DFT (r2SCAN) gives Sr2Cu2HfSe5 [C2/m, No. 12] an effective electron mass in the b direction of 0.23 m0, an electron effective mass along an axis tilted 12 degrees from [10−1] of 0.51 m0 and an electron effective mass along an axis tilted 10 degrees from [101] of 3.2 m0.

DFT (r2SCAN) predicts that Sr2InRhO6 [P21/c, No. 14] has a formation energy relative to the convex hull of 0.0 meV/atom, an E_coh per atom of 4.87 eV atom⁻¹ and a volumetric mass density of 6.23 g cm⁻³.